{"formula": "orthorhombic TaV3WRu intermetallic", "sg": "Imm2", "xc": "r²SCAN+SOC", "energy of formation [eV/atom]": -0.21}
{"formula": "tetragonal SrPb2Bi intermetallic", "sg": "P4/mmm", "case": "ε_biax = +1.6% in the (110) plane, all other strains zero", "xc": "sX-LDA", "remark": "doubtful", "density of states within about 0.2 eV of the Fermi level [states/eV per atom]": 0.520}
{"formula": "LaCu4Ga", "sg": "Cmmm", "xc": "vdW-DF2", "remark": "doubtful: it includes the strain energy of another functional's geometry", "energy of formation [eV/atom]": -0.18}
{"formula": "BaRh2Mg3", "sg": "P6/mmm", "xc": "PBEsol+DMFT", "largest lasting moment of a d shell in the paramagnet [μB]": 0.024, "largest instantaneous moment of a d shell [μB]": 0.867, "mass enhancement of the quasiparticles": 1.040}
{"formula": "rhombohedral yttrium bismuth oxide (Y6BiO12)", "sg": "R-3", "case": "under uniaxial strain of -0.8% in the [0001] direction", "xc": "DFT (PBEsol)", "remark": "without LO-TO splitting", "top optical phonon [cm-1]": 619}
{"formula": "tetragonal lead zinc sulfide (PbZn3S4)", "sg": "I-42m", "xc": "r2SCAN meta-GGA", "energy of formation [eV/atom]": -0.78}
{"formula": "monoclinic La4Te2Se2HF3", "sg": "Cm", "xc": "DFT-LDA", "remark": "doubtful: it includes the strain energy of another functional's geometry", "energy of formation [eV/atom]": -2.61}
{"formula": "orthorhombic indium gallium arsenide (InGaAs2)", "sg": "Cmmm", "xc": "PET-OMAD-S (machine-learned potential)", "volume [Å³/atom]": 26.9}
{"formula": "hexagonal tantalum vanadium nitride (Ta2VN3)", "sg": "P63/mmc", "xc": "PET-MAD-S 1.6 (machine-learned potential)", "shear modulus (Hill average) [GPa]": 220.4, "Young's modulus (Hill average) [GPa]": 531.2, "elastic constant C11 [GPa]": 523.1, "elastic constant C12 [GPa]": 146.8, "elastic constant C13 [GPa]": 192.8, "elastic constant C33 [GPa]": 609.3}
{"formula": "Pt3Te5Se", "sg": "R3", "xc": "r²SCAN+D3(BJ)", "volume [Å³/atom]": 24.2}
{"formula": "tetragonal IrCuZnGa intermetallic", "sg": "I-4m2", "xc": "HSE06 hybrid DFT", "energy of formation [eV/atom]": -0.31}
{"formula": "tetragonal strontium gold platinum silicide (SrAuPtSi2)", "sg": "I-4m2", "case": "at the lattice parameters of SrAuCuSi2", "xc": "r²SCAN+SOC", "calculated band gap [eV]": 0.00}
{"formula": "tetragonal BaCa2PSb", "sg": "P4mm", "xc": "DFT (PBEsol)", "elastic constant C33 [GPa]": 28.18, "elastic constant C44 [GPa]": 7.50, "Poisson's ratio (Hill average)": 0.323, "longitudinal speed of sound in a polycrystal [km/s]": 3.616, "transverse speed of sound in a polycrystal [km/s]": 1.851, "elastic Debye temperature [K]": 185.6}
{"formula": "tetragonal TiCuAl2 intermetallic", "sg": "P4/mmm", "xc": "PET-OMAD-S (machine-learned potential)", "bulk modulus [GPa]": 114}
{"formula": "PoTeSe4", "sg": "P2/m", "case": "+1.8% shear strain between [100] and [010]", "xc": "B3PW91", "calculated band gap [eV]": 0.99}
{"formula": "orthorhombic W3Mo6MnCr2 intermetallic", "sg": "Imm2", "xc": "MACE-MPA-0 (machine-learned potential)", "bulk modulus [GPa]": 306}
{"formula": "tetragonal Ag5Al intermetallic", "sg": "P4/mmm", "case": "under uniaxial strain of -1.5% in the [100] direction", "xc": "HSE06 hybrid DFT", "volume [Å³/atom]": 17.1}
{"formula": "cubic potassium sodium iridium hydride (K2NaIrH6)", "sg": "Fm-3m", "case": "ε_biax = +1.6% in the (110) plane, all other strains zero", "xc": "r2SCAN meta-GGA", "energy relative to the unstrained cell [meV/atom]": 1.616, "mean in-plane stress, positive in tension [GPa]": 1.206}
{"formula": "trigonal BaCa intermetallic", "sg": "P-3m1", "xc": "r2SCAN meta-GGA", "density of states within about 0.2 eV of the Fermi level [states/eV per atom]": 1.451, "Drude plasma energy (mean over directions) [eV]": 2.646, "Drude plasma energy (in the basal plane) [eV]": 2.777, "Drude plasma energy (along c) [eV]": 2.364, "resistivity times mean free path, ρλ (mean over directions) [10⁻¹⁶ Ω m²]": 26.08, "resistivity times mean free path, ρλ (in the basal plane) [10⁻¹⁶ Ω m²]": 24.32}
{"formula": "cubic Zn2SiS4", "sg": "Fd-3m", "xc": "DFT (PBEsol)", "volume [Å³/atom]": 17.5}
{"formula": "tetragonal sodium bismuth hydride (Na2BiH)", "sg": "I4mm", "xc": "DFT (PBEsol)", "mean electron mass [m_e]": 0.06}
{"formula": "orthorhombic TiWPtAl3 intermetallic", "sg": "Amm2", "xc": "DFT (PBEsol)", "phonon-limited resistivity at 300 K [μΩ cm]": 32.1}
{"formula": "β-Sn", "sg": "I41/amd", "xc": "HSE06 hybrid DFT", "density of states within about 0.2 eV of the Fermi level [states/eV per atom]": 0.409, "mean Fermi velocity [10⁵ m/s]": 14.49}
{"formula": "monoclinic SnGe5S2Te4", "sg": "Cm", "xc": "DFT (PBEsol)", "energy of formation [eV/atom]": -0.17}
{"formula": "scheelite SrWO4", "sg": "I41/a", "xc": "r²SCAN+D3(BJ)", "calculated smallest direct gap [eV]": 4.964}
{"formula": "tetragonal MgZrZn2 intermetallic", "sg": "P4/mmm", "xc": "DFT (PBEsol)", "calculated band gap [eV]": 0.00}
{"formula": "rhombohedral niobium tantalum carbide (NbTa2C2)", "sg": "R-3m", "xc": "HSE06 hybrid DFT", "volume [Å³/atom]": 12.7}
{"formula": "TaWS2Se2", "sg": "P3m1", "case": "+1% biaxial strain in the (0001) plane", "xc": "r²SCAN+D3(BJ)", "strain normal to the (0001) plane [%]": -0.328}
{"formula": "orthorhombic Sr2CdAsSb", "sg": "Cmc21", "case": "+1% equibiaxial strain in (010)", "xc": "r2SCAN meta-GGA", "lowest optical phonon at the zone centre (negative if imaginary) [cm⁻¹]": 50.67}
{"formula": "hexagonal zinc oxide (ZnO)", "sg": "P63/m", "xc": "r2SCAN meta-GGA", "lowest optical phonon at the zone centre (negative if imaginary) [cm⁻¹]": 75.45, "mean lattice thermal conductivity at 300 K [W/(m K)]": 11.35, "lattice thermal conductivity across the c axis at 300 K [W/(m K)]": 8.461, "lattice thermal conductivity along the c axis at 300 K [W/(m K)]": 17.14, "mean lattice thermal conductivity at 300 K with a single isotope of each element [W/(m K)]": 11.71, "measured": "ZnO (P63mc): thermal conductivity = 54 W/(m K) (single crystal, along c, 300 K); ZnO (wurtzite, P63mc): thermal conductivity = 60 W/(m K) (300 K), thermal conductivity = 60 W/(m K) (in the basal plane)"}
{"formula": "monoclinic scandium indium aluminum nitride (Sc2InAl2N5)", "sg": "C2/m", "case": "-1% equibiaxial strain in (001)", "xc": "DFT (PBEsol)", "energy relative to the unstrained cell [meV/atom]": 2.858, "mean in-plane stress, positive in tension [GPa]": -4.520}
{"formula": "MgAg2Sn", "sg": "P4/mmm", "xc": "LAK", "volume [Å³/atom]": 21.0}